Calculated properties

MgPdV$_{2}$O$_{6}$ (space group C2/m) was studied in r2SCAN+U, where its crystal density equals 4.22 g/cm3, its decomposition energy (negative if stable) equals 83 meV atom⁻¹ and its total DOS at the Fermi energy equals 0.12 per eV per atom. Within DFT (r2SCAN), NiIr$_{2}$O$_{6}$ (space group P321) is found to have a crystal density of 10.00 g/cm3, a decomposition energy (negative if stable) of 61 meV atom⁻¹, a cohesive energy E$_{c}$ of 4.92 eV atom⁻¹ and a total DOS at the Fermi energy of 0.43 per eV per atom. Cr$_{7}$N (space group I4/mmm) was studied in DFT (r2SCAN), where its crystal density equals 6.50 g/cm3, its decomposition energy (negative if stable) equals 31 meV atom⁻¹, its cohesive energy E$_{c}$ equals 3.83 eV atom⁻¹ and its total DOS at the Fermi energy equals 0.16 per eV per atom. BaYO(BO3) (space group P-6m2, no. 187) was studied in DFT (r2SCAN), where its crystal density equals 4.98 g/cm3, its decomposition energy (negative if stable) equals 53 meV atom⁻¹ and its cohesive energy E$_{c}$ equals 6.67 eV atom⁻¹. Fe$_{2}$OF$_{4}$ (space group P2$_{1}$/c) was studied in r2SCAN+U, where its crystal density equals 4.08 g/cm3 and its decomposition energy (negative if stable) equals 36 meV atom⁻¹. magnesium thioaluminate (space group P-4m2) (spin-restricted) was studied in r2SCAN+rVV10, where its crystal density equals 2.69 g/cm3 and its cohesive energy E$_{c}$ equals 4.46 eV atom⁻¹. Within r2SCAN+U+rVV10, Mn$_{2}$WO$_{7}$ (space group C2/c) is found to have a crystal density of 6.64 g/cm3 and a decomposition energy (negative if stable) of 67 meV atom⁻¹. Within DFT (r2SCAN), Mn$_{3}$CoNi$_{2}$ (space group C2/m) is found to have a crystal density of 7.80 g/cm3, a decomposition energy (negative if stable) of 245 meV atom⁻¹, a cohesive energy E$_{c}$ of 3.99 eV atom⁻¹ and a total DOS at the Fermi energy of 0.44 per eV per atom.